crystal  system  method  remark  Hf 4f7/2 initial-state shift vs. Hf bound to 4 Cl in HfCl₄(g) [eV]
clean wurtzite ZnO(10-10)  Hf atom (bonded to 4 Cl, and to 2 O of the surface) of intact adsorbed HfCl4, surface coverage 0.75 nm⁻²  r2SCAN ΔSCF on r2SCAN+rVV10 geometries  not checked against measurements; less sure for a transition metal in a compound  -0.12